When Al(C2H5)3 adsorbed on Al-terminated θ-CuAl2(001) precovered with 3.3 (Cp) per nm² (1.83 nm² cell) is calculated with RPBE//rev-vdW-DF2 (remark: the same calculation in rev-vdW-DF2 missed its lab check on clean surfaces), the adsorption energy E_ads (negative = bound) is 0.21 eV. We ran r²SCAN on a Zn atom (bonded to 4 O; 1.96 Å from the defect) at an O vacancy (charge +2; the missing O was bonded to 4 Zn; nearest metals Zn at 2.0 Å, Zn at 2.2 Å, Zn at 2.6 Å, Zn at 2.9 Å and Zn at 3.3 Å) in a-GaZnO (Ga:Zn = 1:5) (remark: not checked against measurements; a learned potential made the glass; without the cell's charged background, about 0.2 eV higher per unit of positive charge; with the core hole its sign may differ) and found that its initial-state Zn 1s core-level shift (CLS) from the mean Zn binding energy in the defect-free film is 0.40 eV and its ΔE_B(Zn 1s, initial state) with respect to the same site in the defect-free cell is 0.73 eV. When an In atom (with a share of the trapped electrons; neighbours O at 2.15, 2.17, 2.29 and 2.44 Å; nearest metal Zn at 2.75 Å; 3.81 Å from the defect) at interstitial H (charge -1; as a hydroxyl; nearest metals Zn at 2.4 Å, Ga at 2.4 Å, Ga at 2.5 Å, Ga at 2.7 Å and In at 2.9 Å) in amorphous In-Ga-Zn oxide (In:Ga:Zn = 3:2:1) is calculated with HSE06 ΔSCF on r2SCAN geometries (remark: not checked against measurements; a learned potential made the glass; metals trap two of the electrons, and in HSE06 such forms are almost never as stable as charge +1; includes a lasting rearrangement of the glass; without the cell's charged background, about 0.2 eV higher per unit of positive charge), the indium 3d core-level binding energy minus its mean value in the film without defects is -0.03 eV. We ran DD-PBE0 on HSE06 geometries on the complex formed by a Zn dopant on a Ga site and a Be dopant on a Ga site in hexagonal GaN (charge -1, spin 1/2, about C1 symmetry, nucleus: Zn with 4 N at 1.97 to 2.30 Å, part of the defect, 2.3 Å from the atom with the most spin) and found that its C_Q(⁶⁷Zn) is 50.4 MHz and its integrated spin magnetization in the atom's Voronoi volume is 0.041 electrons. When the post-reaction complex of the ligand exchange RuHF4 + AlH3 → RuH2F3 + AlH2F in the gas phase (quartet) is calculated with ωB97X-V, the Ru-F bond length (bond that breaks during the reaction) is 2.04 Å, the ruthenium-fluorine bond order from Mayer analysis for the bond that the reaction breaks is 0.39, the Al-H bond length (bond that breaks during the reaction) is 3.11 Å, the aluminum-hydrogen bond order from Mayer analysis for the bond that the reaction breaks is 0.00, the Ru–H separation for the bond created by the reaction is 1.66 Å and the Mayer bond order (MBO) of the Ru–H bond created during the reaction is 0.82. We ran harmonic transition-state theory on optB88-vdW//rev-vdW-DF2 on the bond-breaking step CH3OH* → CH3O* + hydrogen adatom on molybdenum (321) with a preadsorbed N(CH3)2 density of 3.6 nm⁻² (1.11 nm² cell) (remark: the same calculation in rev-vdW-DF2 missed its lab check on clean surfaces' barriers; any barrier to entering the layer is left out) and found that its log₁₀ of the reaction probability per gas-surface collision at 300 °C, without blocking by the layer is -1.8. We ran DD-PBE0 on HSE06 geometries on the complex formed by a vanadium dopant on a Si site and a B dopant on a Si site in 4H-SiC [P6_3mc, no. 186] (4H polytype, charge -1, spin 1/2, on the hexagonal site of Si and the quasi-cubic site of Si, about C1 symmetry) and found that its integrated spin density summed over all B sites is 0.01 electrons, its integrated spin density summed over all C sites is -0.06 electrons, its integrated spin density summed over all Si sites is 0.06 electrons and its integrated spin density summed over all V sites is 0.98 electrons. When a Li dopant on an Al site in YAG (Y3Al5O12) [Ia-3d, no. 230] (on the 24d site with 4 O neighbours at a mean 1.77 Å) is calculated with DD-RSH-CAM (remark: a charge may not be stable; the host's gap may be too wide), the triple donor level (3+/2+) above E_v is 1.82 eV, the triple donor level (3+/2+) below E_c is 6.26 eV, the double donor level (2+/+) above E_v is 1.92 eV and the double donor level (2+/+) below E_c is 6.16 eV. We ran DFT-LDA on TiO2 in the anatase structure with 1 interstitial B accompanying 3 B-for-Ti substitution per 12 formula units (lowest arrangement found, stress-free) (remark: the same calculation in r2SCAN+rVV10 missed its lab check; the rutile cell is partly reconstructed; the rutile cell can't hold a distortion that may lower it; these methods wrongly put other TiO2 phases below rutile) and found that its total energy with respect to the rutile phase is 45.3 meV per formula unit. We ran r²SCAN on an ordered alloy with Co substituting for 1 of 8 Ti atoms in TiN [Fm-3m, no. 225] (neutral Ti7CoN8 cell of symmetry Fm-3m) (remark: good to about 1 Å³) and found that its (V_alloy − V_host) per Co atom is -0.6 Å³. We ran r2SCAN ΔSCF on r2SCAN+rVV10 geometries on a surface Hf atom (bonded to 6 O, and to F of the adsorbate; 1.8 Å below the adsorbate-free surface's top heavy atom; one of 2 alike) beside intact adsorbed TiF4 on hydroxylated monoclinic HfO2(-111), with 2.3 terminal OH and 2.3 bridging OH per nm² (coverage 0.76 per nm²) (remark: its lab check passed, but had no case like this; its calibration, in a metal, may not carry over; less sure for a transition metal in a compound) and found that its binding energy E_b of the hafnium 4f7/2 level with respect to the vacuum level of the surface without adsorbates (calibrated to one measured line) is 21.52 eV. When the protonolysis reaction SiF2I2(g) + HI(g) → SiFI3(g) + HF(g) is calculated with ωB97X-D3(BJ), the entropy change from separated reactants to the transition state on the singlet potential energy surface at 298 K and 1 bar is -151.7 J/(mol K) and the zero-point energy of the singlet transition state relative to the separated reactants is 4.6 kJ mol⁻¹.